Simulation summary

Formula; Symmetry; System; Theory; Remark; Result
monoclinic tin tungsten oxide SnWO5; C2, No. 5; point defect Al_Sn, sublattice concentration 1/4; optB86b-vdW; doubtful: it includes the strain energy of another functional's geometry; substitution energy -1.50 eV
R-Nb2O5; C2/m; -; r²SCAN; -; "cell parameter a 12.90 Å; lattice constant b 3.825 Å; c 3.982 Å"